* luzonite AlGa3As4 (space group No. 215), K interstitial (K_i), chemically ordered alloy: HSE06 hybrid DFT K–Ga nearest-neighbour bond length for charge +1 2.73 Å